| Compound | Symmetry | Case | Functional | Remark | Result |
|---|---|---|---|---|---|
| InGaZnO4 in a low-density amorphous state at 4.75 g/cm³ | - | O atom (bonded to 1 In, 1 Ga and 1 Zn at 1.85 to 2.13 Å), quenched structure 6, no defects | HSE06 on r2SCAN geometries | such values missed their lab check; a learned potential made the glass; the sign means little, as η is near 1 | ¹⁷O NMR quadrupolar coupling parameter C_Q 5.32 MHz |
| α-cristobalite SiO2(101) with 4.9 single silanols per nm² | - | C atom (in C6H16NSi; bonded to 3 H and C; one of 2 alike) of the adsorbed product of the step O-H* + SiMe3(NEt2) → O-SiMe2(NEt2)* + CH4, coverage 0.61 per nm² | HSE06 ΔSCF on r2SCAN+rVV10 geometries | its lab check passed, but had no case like this; the product may have lower forms | C 1s core-electron binding energy (CEBE) from the adsorbate-free substrate's vacuum level on a scale anchored to one measured line 290.35 eV |
| AlN | - | point defect Ge_N, ground-state configuration in each charge state | DFT (r2SCAN) | not checked against measurements | ε(+/0) − Ev 1.80 eV; ∂(ε(+1/0) − E_VBM)/∂P 8 meV/GPa; d[EC − ε(+1/0)]/dP 34 meV/GPa |
| Si(100)-(2×1), with one H on each dimer atom | - | etch step (*Si)2(*SiH)SiBr + H2O(g) → (*Si)2SiBr(OH) + *SiH2 (H2O breaking the Si-Si dimer bond), 1.18 nm² cell | RPBE//r2SCAN+rVV10 | not checked against measurements | pre-reaction adsorption energy (negative = favorable) 0.14 eV; energy change on forming the product from the separated reactants -0.04 eV |
| monoclinic ZrO2(-111), hydroxylated (4.5 bridging OH per nm²) | - | reaction MoCl5 → MoCl4* + Cl* at a full inhibitor layer of aniline (bound by aniline + OH* → C6H6N* + H2O; 2.3 per nm²), less one molecule per cell,, surface cell area 1.33 nm², p = 10 Pa | transition-state theory on r2SCAN+rVV10 | not checked against measurements; with estimated vibrations | log₁₀ of the Arrhenius prefactor for the surface reaction starting from the adsorbed state, in s⁻¹, at 400 °C 13.9; log10(k/s⁻¹) from the adsorbed state at 400 °C 9.4 |
| adsorbate-free Ge(100) with buckled Ge-Ge dimers in a p(2×2) arrangement | - | Si atom (in ClH2Si; bonded to 2 H and Cl, and to Ge of the surface) of reacted SiH2Cl2 (split into ClH2Si (on Ge) and Cl (on Ge)), adsorbate coverage of 0.78 per nm² | r2SCAN ΔSCF on r2SCAN+rVV10 geometries | not checked against measurements; other products may be lower | chemical shift of the silicon 2p3/2 binding energy relative to Si with 2 H and 2 Cl neighbours in SiH2Cl2 vapour -3.11 eV; ΔE_initial(Si 2p3/2) relative to Si bonded to 2 H and 2 Cl in SiH2Cl2(g) -0.71 eV; Si 2p3/2 binding energy shift due to final-state effects (reference: Si attached to 2 H and 2 Cl in an isolated SiH2Cl2 molecule) -2.40 eV |
| gaseous ZrBr⁻ | - | triplet, anion of: zirconium monobromide | ωB97X-D3(BJ) | - | q_Hirshfeld(Zr) -0.59 e; q_Hirshfeld(Br) -0.41 e; Hirshfeld atomic spin population of zirconium 1.95; Hirshfeld atomic spin population of bromine 0.05 |
| rutile TiO2 | - | point defect C_O, each chemical potential set to the energy per atom of the pure element | hybrid DFT (HSE06) | an unsure finite-size correction; not checked against measurements | formation energy with the Fermi level at midgap -0.42 eV; ground-state defect charge for EF − EV = Eg/2 6 e; defect formation energy at the valence band maximum (q = +6) -10.64 eV |
| gas-phase protolysis MoH2Cp2 + HI → MoHCp2I + H2 | - | - | transition-state theory with Eckart tunneling on r2SCAN-D4//ωB97X-D3(BJ) | the same calculation in ωB97M-V missed its lab check on rates | log10 of the bimolecular rate constant in cm³/(molecule·s) at 100 °C (high-pressure limit) -22.4; log10 of the bimolecular rate constant in cm³/(molecule·s) at 200 °C (high-pressure limit) -20.4; log10 of the bimolecular rate constant in cm³/(molecule·s) at 300 °C (high-pressure limit) -19.1; log10 of the bimolecular rate constant in cm³/(molecule·s) at 400 °C (high-pressure limit) -18.1 |
| 2-atom nickel nucleus on the surface of monolayer WS2 | - | most stable structure located, not reacted with the substrate | rev-vdW-DF2 | the same calculation in r2SCAN+rVV10 missed its lab check; the program warned about an electronic state | Eb = (E_slab + n E_atom − E_cluster/slab)/n 3.21 eV |
| isolated system of one neutral zirconium atom and one neutral iodine atom | - | CM-frame energies, classical scattering off the repulsive wall of the lowest electronic state found | scalar-relativistic PBE0 | not checked against measurements | σm at 100 eV 5.78 Å²; σm at 300 eV 3.55 Å²; σm at 1000 eV 1.91 Å²; σm at 3000 eV 1.02 Å² |
| t-Hf0.5Zr0.5O2 (110) slab in vacuum (P42/nmc, 8 cation layers) | - | 3.6 x 3.6 x 5.2 Å reference cell for hkl, interleaved Hf and Zr planes, top and bottom surfaces each with 2 H2O adsorbed per 26 Å² cell | r2SCAN on r2SCAN+rVV10 geometries | the same calculation in r2SCAN+rVV10 missed its lab check; it may have no barrier to the lower form; only metastable | specific surface energy (mean of both faces, relative to the crystal and free H2O at 0 K) -0.27 J m-2; E_ads per H2O on the clean slab (negative if exothermic) -1.667 eV |
| SO2 on clean Ru(0001) | - | molecularly adsorbed at 0.99 per nm² | rev-vdW-DF2 | - | min. d(S–Ru), adsorbate S to surface Ru 2.36 angstrom |
| cubic Y2O3 | Ia-3 | F on O's site | hybrid DFT (HSE06) | a lower state may be missing; a charge may not be stable; the carriers may be the host's own; a further charge may be stable; this method missed its lab check | minimum stable charge state -1 e |
| amorphous In-Ga-Zn oxide (In:Ga:Zn = 1:1:2) | - | In atom (bonded to 6 O; 2.82 Å from the defect) at interstitial H (charge -1; as a hydroxyl; nearest metals Ga at 2.3 Å, Zn at 2.4 Å, Zn at 2.5 Å, Ga at 2.6 Å and In at 2.8 Å) | HSE06 on r2SCAN geometries | such values missed their lab check, which had only other elements; a learned potential made the glass; metals trap two of the electrons, and in HSE06 such forms are almost never as stable as charge +1; includes a lasting rearrangement of the glass; the sign means little, as η is near 1 | ¹¹⁵In nuclear quadrupole coupling constant (C_Q) -187 MHz |
| Si(CH3)4 + BH3 → SiH(CH3)3 + BH2CH3 (gas-phase ligand exchange) | - | - | transition-state theory with Eckart tunneling on ωB97M-V//ωB97X-D3(BJ) | not checked against measurements | log10 of the ratio of reaction rate to collision rate at 100 °C in the high-pressure limit -11.7; log10 of the ratio of reaction rate to collision rate at 200 °C in the high-pressure limit -10.2; log10 of the ratio of reaction rate to collision rate at 300 °C in the high-pressure limit -9.2; log10 of the ratio of reaction rate to collision rate at 400 °C in the high-pressure limit -8.4 |
| polar orthorhombic (Pca21) Hf0.5Zr0.5O2 with Ce on 6.25% of the cation sites | - | (111) film, -2% biaxial strain, Hf15Zr15Ce2O64 SQS cell, homogeneous polarization switching with polar and spacer layers interchanged | DFT-PBEsol | the same calculation in r2SCAN+rVV10 missed its lab check; real films switch at far lower fields | forward intrinsic coercive field (maximum-slope estimate from the switching path) 8.8 MV/cm; homogeneous-switching coercive field from the path's steepest slope, backward 8.2 MV/cm |
| gaseous Rh(chd)⁺ | - | singlet, cation of: (1,3-cyclohexadiene)rhodium | ωB97X-D3(BJ) | - | q_Hirshfeld(Rh) 0.55 e; Hirshfeld charge on the 1,3-cyclohexadiene ligand 0.45 e |
| one F atom on free-standing monolayer 1H-MoS2 with O in place of one S of the upper face | - | - | RPBE-D3(0) on r2SCAN+rVV10 geometries | barely checked against measurements | adsorption energy at the most favorable site (isolated-atom reference, positive if exothermic) 1.43 eV; energy relative to ½ F2 (at its deepest site) -0.46 eV |
| single Ti adatom on a free-standing pristine 1H-MoS2 monolayer | - | as adsorbed, periodic sheet model with 81 atoms | HSE06+rVV10 on r2SCAN+rVV10 geometries | - | highest occupied level relative to vacuum on the atom side -4.30 eV; LUMO level, with the atom-side vacuum level as zero -3.70 eV |
| α-AlF3(01-12) at its fivefold site | - | reaction Al* + 3 F* + 3 NH3(g) → Al vacancy + Al(NH2)3(g) + 3 HF(g) at a top Al atom (originally bonded to 5 F), 1.92 nm² cell | r2SCAN+rVV10 | this method missed its lab check on which materials etch | energy of the overall reaction per atom removed 8.75 eV |
| *CCHCHCHCCHCH2CO → *CCHCHCHCCCH2CO + *H over Rh(211) | - | - | harmonic transition-state theory on rev-vdW-DF2 | this method missed its lab check on barriers | log10(kf/s⁻¹) at 200 °C 8.6; log10(kf/s⁻¹) at 300 °C 9.5; log10(kf/s⁻¹) at 400 °C 10.1; 300 °C reverse rate constant per site at unit coverages, log10(k/s⁻¹) 7.0 |
| a 6-atom Co cluster on monolayer WSe2 | - | lowest form found, unreacted with the surface | r2SCAN+rVV10 | this method missed its lab check; rests on an intact structure that is metastable against reacting with the surface; the reference is hcp Co, though this method puts fcc lower | E/atom above the bulk metal 2.14 eV |
| single O vacancy near where noncrystalline Al2O3 meets the (11-20) face of ZnO | - | 2.1 Å into the amorphous Al2O3 from interface 1, total charge +1, reaction: H in the O vacancy → the vacancy + H on a nearby anion | HISS + transition-state theory with a kT/h prefactor | one path at one site in one model; an end point may not be fully relaxed; not checked against measurements | decadic logarithm of the forward rate constant in 1/s, corrected for zero-point energy, at 125 °C -23.9; decadic logarithm of the forward rate constant in 1/s, corrected for zero-point energy, at 400 °C -8.6 |
| wurtzite GaN alloyed with Sr and Ti at 4.17% and 4.17% of the cation sites, respectively | - | unstressed single-domain crystal, disorder represented by a single Ga44Sr2Ti2N48 quasirandom cell | DFT (r2SCAN) | not checked against measurements | elastic stiffness coefficient c11 (Voigt notation) 323 GPa; elastic stiffness coefficient c12 (Voigt notation) 130 GPa; elastic stiffness coefficient c13 (Voigt notation) 101 GPa; elastic stiffness coefficient c33 (Voigt notation) 346 GPa; elastic stiffness coefficient c44 (Voigt notation) 86 GPa |
| gaseous Si(vinyl)Cl2⁻ | - | singlet, anion of: dichloro(vinyl)silicon | ωB97X-D3(BJ) | - | ZPE 1.223 eV; lowest vibrational frequency in the harmonic approximation 73 cm^-1; highest ν_harm 3172 cm^-1 |
| Gd-doped layered hexagonal Al0.67Sc0.33N (4.17% of cation sites, layers held flat) | - | zero pressure, one Al30Sc16Gd2N48 SQS | r2SCAN+rVV10 | - | effective CN of N 4.4; average bond length of N 2.026 angstrom |
| isolated system of one neutral germanium atom and one neutral mercury atom | - | lowest-energy state found, with respect to the isolated atoms | scalar-relativistic LDA | not checked against measurements | pair potential V(r) at r = 0.8 Å 541.5 eV; pair potential V(r) at r = 0.9 Å 335.9 eV; pair potential V(r) at r = 1 Å 210.9 eV; pair potential V(r) at r = 1.1 Å 131.8 eV; pair potential V(r) at r = 1.2 Å 82.59 eV; pair potential V(r) at r = 1.3 Å 52.01 eV |
| cubic Au | Fm-3m | free-standing 0.48 nm thick (111) film, 2 monolayers, 300 K, transport along [10-1] | RPBE on rescaled r2SCAN geometries | not checked against measurements | width-normalized ballistic conductance 5.96 G₀/nm; Sharvin conductance per unit cross section GSh/A 0.952 ×10¹⁵ S/m²; bulk-normalized ballistic conductance per area 1.09; conductivity ratio σ/σ_bulk assuming equal, constant relaxation times 1.05 |
| wurtzite CoO(0001) with 5.7 bridging OH per nm² (a model of cobalt's native oxide) | - | H2 adsorbed on a full inhibitor layer of aniline (bound by aniline + OH* → C6H6N* + H2O; 3.6 per nm²), 1.40 nm² cell, gas at 10 Pa | transition-state theory on rev-vdW-DF2//r2SCAN+rVV10 | r2SCAN+rVV10 missed its lab check on layers' densities and losses; includes a rearrangement of the surface; the reference surface relaxed to a lower form; this method nearly closes the oxide's gap | lg θeq for molecular adsorption at 250 °C, with no reactions considered -7.1 |
| monoclinic (P21/c) HfO2 with W on 12.5% of the cation sites and compensating vacancies on 6.25% of the cation sites | - | stress-free, one quasi-random Hf26W4O64 cell | r2SCAN+rVV10 | not checked against measurements | shortest lattice parameter of the pseudocubic cell 5.084 angstrom; intermediate axis length of the pseudocubic unit cell 5.148 angstrom; length of the longest pseudocubic cell edge 5.267 angstrom |
| reaction Ni(CH2CHCH2)(Cp)* → Ni(CH2CHCH2)* + (Cp)* on Al/Ni-terminated NiAl(110) | - | - | rev-vdW-DF2 | this method missed its lab check; the saddle is mainly another motion than the bond's breaking | activation barrier relative to the adsorbed reactant 1.27 eV; energy of the activated complex relative to the reactant in the gas phase 0.66 eV |